Formula  Space group  System  Method  Nearest-neighbor distance averaged over all atoms [angstrom]  Slab thickness between the outermost nuclei [angstrom]  Shortest interatomic distance d_min [angstrom]
hcp Zr (11-20)  -  film thickness 4.8 Å  DFT-r2SCAN  3.021  3.029  3.021
TaGaAs (001)  C2  film thickness 4.5 Å  DFT-PBEsol  2.597  2.843  2.559
HfTi2N3 (10-10)  P-3m1  film thickness 8.0 Å  DFT-PBE  2.033  6.823  1.954
orthorhombic Ca2Sn (001)  -  film thickness 4.8 Å  DFT-PBE  3.117  4.683  3.041
Li3InGa (11-20)  R3m  film thickness 6.9 Å  DFT-PBE  2.754  5.117  2.664
ZnBi (001)  Pbca  film thickness 8.5 Å  DFT-PBE  2.670  6.351  2.587
Ru2Ir (100)  Immm  film thickness 5.4 Å  DFT-PBE  2.559  3.701  2.548
L12 ScIn3 (111)  Pm-3m  film thickness 7.7 Å  DFT-PBEsol  3.080  5.452  3.015
GeSi2C2Sn (11-20)  P3m1  film thickness 7.0 Å  DFT-r2SCAN  1.970  6.560  1.759
TaNbN2 (100)  Imm2  film thickness 8.8 Å  DFT-PBEsol  2.140  7.183  2.037
CdZn2O3 (010)  Imm2  film thickness 10.0 Å  DFT-PBEsol  1.962  8.654  1.859
Ga2Al2PN3 (110)  Fmm2  film thickness 7.2 Å  DFT-PBE  1.921  6.352  1.797
SrPd2Ge2 (100)  I4/mmm  film thickness 6.5 Å  DFT-PBEsol  2.604  4.497  2.413
NiSi  Pmmn  (010) surface, 4.9 Å film  DFT-r2SCAN  2.294  3.121  2.273
Zr2Fe (101)  I4/mcm  film thickness 6.3 Å  DFT-r2SCAN  2.506  4.652  2.462
Cd2ZnS3  C2  (100) surface, 6.0 Å film  DFT-r2SCAN  2.363  4.367  2.254